Simulation summary

SrCu2O2 (space group I41/amd), electrons
functional: HSE06 with spin–orbit coupling
thermopower at 300 K for a doping level of 1e+18 cm⁻³: -367 uV/K
thermopower at 300 K for a doping level of 1e+19 cm⁻³: -184 uV/K
thermopower at 300 K for a doping level of 1e+20 cm⁻³: -80 uV/K
thermopower at 300 K for a doping level of 1e+21 cm⁻³: -49 uV/K

hexagonal F6Rb2Th (space group #189), hole carriers
functional: HSE06 with spin–orbit coupling
remark: The holes are so heavy that they may hop rather than move in bands, which the calculation assumes
thermopower at 300 K for a doping level of 1e+18 cm⁻³: 761 uV/K
thermopower at 300 K for a doping level of 1e+19 cm⁻³: 563 uV/K
thermopower at 300 K for a doping level of 1e+20 cm⁻³: 364 uV/K
thermopower at 300 K for a doping level of 1e+21 cm⁻³: 169 uV/K

cubic In2O7Pt2 (space group #227), n-type carriers
functional: HSE06 with spin–orbit coupling
thermopower at 300 K for a doping level of 1e+20 cm⁻³: -51 uV/K
thermopower at 300 K for a doping level of 1e+21 cm⁻³: -83 uV/K

C14 Al2Hf, hole carriers
functional: HSE06 with spin–orbit coupling
thermopower at 300 K for a doping level of 1e+20 cm⁻³: -5 uV/K

orthorhombic AlLuO3 (space group #74), hole carriers
functional: HSE06 with spin–orbit coupling
thermopower at 300 K for a doping level of 1e+18 cm⁻³: 589 uV/K
thermopower at 300 K for a doping level of 1e+19 cm⁻³: 392 uV/K
thermopower at 300 K for a doping level of 1e+20 cm⁻³: 209 uV/K
thermopower at 300 K for a doping level of 1e+21 cm⁻³: 89 uV/K

SiC (space group P3m1), electrons
functional: r²SCAN with spin–orbit coupling
thermopower at 300 K for a doping level of 1e+20 cm⁻³: -112 uV/K

AlTi4N3 (space group P63/mmc), electrons
functional: r²SCAN with spin–orbit coupling
remark: The undoped crystal's own electrons and holes change the coefficient by 10 μV/K or more up to 10²¹ per cm³ at 300 K, up to 10²¹ at 600 K and up to 10²¹ at 900 K, and the second set's often at heavier doping and lower temperature too. Those values hang on the overlap, and on giving electrons and holes the same relaxation time. r2SCAN can close a real gap. HSE06 gives these bands no gap
thermopower at 300 K for a doping level of 1e+18 cm⁻³: -8 uV/K
thermopower at 300 K for a doping level of 1e+19 cm⁻³: -8 uV/K

hexagonal MgO (space group #194), hole carriers
functional: HSE06 with spin–orbit coupling
thermopower at 300 K for a doping level of 1e+18 cm⁻³: 668 uV/K
thermopower at 300 K for a doping level of 1e+19 cm⁻³: 470 uV/K
thermopower at 300 K for a doping level of 1e+20 cm⁻³: 276 uV/K
thermopower at 300 K for a doping level of 1e+21 cm⁻³: 116 uV/K

orthorhombic ordered Bi2Se1.5S1.5 (space group #26), hole carriers
functional: HSE06 with spin–orbit coupling
thermopower at 300 K for a doping level of 1e+21 cm⁻³: 48 uV/K

alpha-AuSe, n-type carriers
functional: r²SCAN with spin–orbit coupling
remark: The undoped crystal's own electrons and holes change the coefficient by 10 μV/K or more up to 10²⁰ per cm³ at 300 K, up to 10²¹ at 600 K and up to 10²¹ at 900 K, and the second set's often at heavier doping and lower temperature too. Those values hang on the overlap, and on giving electrons and holes the same relaxation time. r2SCAN can close a real gap. HSE06 gives these bands no gap
thermopower at 300 K for a doping level of 1e+18 cm⁻³: -4 uV/K
thermopower at 300 K for a doping level of 1e+19 cm⁻³: -4 uV/K
thermopower at 300 K for a doping level of 1e+20 cm⁻³: -5 uV/K

CaGe2 (space group P63mc), holes
functional: r²SCAN with spin–orbit coupling
remark: The undoped crystal's own electrons and holes change the coefficient by 10 μV/K or more up to 10²⁰ per cm³ at 300 K, up to 10²⁰ at 600 K and up to 10²⁰ at 900 K, and the second set's often at heavier doping and lower temperature too. Those values, of which some even have their sign reversed, hang on the overlap, and on giving electrons and holes the same relaxation time. r2SCAN can close a real gap. HSE06 gives these bands no gap
thermopower at 300 K for a doping level of 1e+21 cm⁻³: 8 uV/K

rhombohedral As3InZn4 (space group #166), hole carriers
functional: r²SCAN with spin–orbit coupling
remark: The undoped crystal's own electrons and holes change the coefficient by 10 μV/K or more up to 10²¹ per cm³ at 300 K, up to 10²¹ at 600 K and up to 10²¹ at 900 K, and the second set's often at heavier doping and lower temperature too. Those values, of which some even have their sign reversed, hang on the overlap, and on giving electrons and holes the same relaxation time. r2SCAN can close a real gap. HSE06 gives these bands no gap
thermopower at 300 K for a doping level of 1e+21 cm⁻³: 0 uV/K

tetragonal Cu2O4Zn (space group #141), hole carriers
functional: HSE06 with spin–orbit coupling
thermopower at 300 K for a doping level of 1e+18 cm⁻³: 814 uV/K
thermopower at 300 K for a doping level of 1e+19 cm⁻³: 615 uV/K
thermopower at 300 K for a doping level of 1e+20 cm⁻³: 417 uV/K
thermopower at 300 K for a doping level of 1e+21 cm⁻³: 218 uV/K

trigonal F6Hg3S2Si (space group #164), hole carriers
functional: HSE06 with spin–orbit coupling
thermopower at 300 K for a doping level of 1e+18 cm⁻³: 690 uV/K
thermopower at 300 K for a doping level of 1e+19 cm⁻³: 492 uV/K
thermopower at 300 K for a doping level of 1e+20 cm⁻³: 294 uV/K
thermopower at 300 K for a doping level of 1e+21 cm⁻³: 109 uV/K

orthorhombic La2Li2Si3 (space group #63), hole carriers
functional: r²SCAN with spin–orbit coupling
remark: The undoped crystal's own electrons and holes change the coefficient by 10 μV/K or more up to 10²⁰ per cm³ at 300 K, up to 10²¹ at 600 K and up to 10²¹ at 900 K, and the second set's often at heavier doping and lower temperature too. Those values, of which some even have their sign reversed, hang on the overlap, and on giving electrons and holes the same relaxation time. r2SCAN can close a real gap
thermopower at 300 K for a doping level of 1e+18 cm⁻³: -14 uV/K
thermopower at 300 K for a doping level of 1e+19 cm⁻³: -13 uV/K
thermopower at 300 K for a doping level of 1e+20 cm⁻³: -4 uV/K

monoclinic Ba3Ge2N2 (space group #11), hole carriers
functional: HSE06 with spin–orbit coupling
thermopower at 300 K for a doping level of 1e+18 cm⁻³: -5 uV/K
thermopower at 300 K for a doping level of 1e+21 cm⁻³: -7 uV/K

K2PdS2 (space group Immm), holes
functional: HSE06 with spin–orbit coupling
thermopower at 300 K for a doping level of 1e+18 cm⁻³: 714 uV/K
thermopower at 300 K for a doping level of 1e+19 cm⁻³: 516 uV/K
thermopower at 300 K for a doping level of 1e+20 cm⁻³: 319 uV/K
thermopower at 300 K for a doping level of 1e+21 cm⁻³: 135 uV/K

orthorhombic Ge2PtY (space group #71), hole carriers
functional: HSE06 with spin–orbit coupling
thermopower at 300 K for a doping level of 1e+18 cm⁻³: 3 uV/K
thermopower at 300 K for a doping level of 1e+19 cm⁻³: 3 uV/K

cubic S2Ti (space group #227), hole carriers
functional: HSE06 with spin–orbit coupling
thermopower at 300 K for a doping level of 1e+18 cm⁻³: 386 uV/K
thermopower at 300 K for a doping level of 1e+19 cm⁻³: 229 uV/K
thermopower at 300 K for a doping level of 1e+20 cm⁻³: 100 uV/K
thermopower at 300 K for a doping level of 1e+21 cm⁻³: 44 uV/K

α-O5V2, hole carriers
functional: r²SCAN with spin–orbit coupling
thermopower at 300 K for a doping level of 1e+21 cm⁻³: 132 uV/K

α-AgS2Sb (space group #15), n-type carriers
functional: r²SCAN with spin–orbit coupling
thermopower at 300 K for a doping level of 1e+21 cm⁻³: -26 uV/K

tetragonal OPd (space group #131), hole carriers
functional: HSE06 with spin–orbit coupling
thermopower at 300 K for a doping level of 1e+18 cm⁻³: 474 uV/K
thermopower at 300 K for a doping level of 1e+19 cm⁻³: 281 uV/K
thermopower at 300 K for a doping level of 1e+20 cm⁻³: 130 uV/K
thermopower at 300 K for a doping level of 1e+21 cm⁻³: 64 uV/K

orthorhombic AlMnSi (space group #62), hole carriers
functional: HSE06 with spin–orbit coupling
thermopower at 300 K for a doping level of 1e+18 cm⁻³: 612 uV/K
thermopower at 300 K for a doping level of 1e+19 cm⁻³: 415 uV/K
thermopower at 300 K for a doping level of 1e+20 cm⁻³: 225 uV/K
thermopower at 300 K for a doping level of 1e+21 cm⁻³: 79 uV/K

monoclinic Ba5Nb2O11 (space group #15), n-type carriers
functional: HSE06 with spin–orbit coupling
thermopower at 300 K for a doping level of 1e+18 cm⁻³: -584 uV/K
thermopower at 300 K for a doping level of 1e+19 cm⁻³: -386 uV/K
thermopower at 300 K for a doping level of 1e+20 cm⁻³: -191 uV/K
thermopower at 300 K for a doping level of 1e+21 cm⁻³: -53 uV/K